Crystal & Case & Functional & Remark & log10 of the reactive sticking coefficient at 300 °C, neglecting site blocking by the layer \\
\hline
the reaction CH3OH* → CH3O* + H* on Ru(0001) precovered with 5.9 CO per nm² & 1.02 nm² cell & harmonic transition-state theory on RPBE//rev-vdW-DF2 & any barrier to entering the layer is left out & -11.6 \\